compound	case	method	Ge–F_LG distance (LG: leaving group) [angstrom]
intermediate in the aqueous cleavage of the Ge-F bond of Ge(OH)3-F by HF	3 further explicit waters, etchant at 1 mol/L, associative path; at this point: adduct	B3LYP-D4/C-PCM	1.851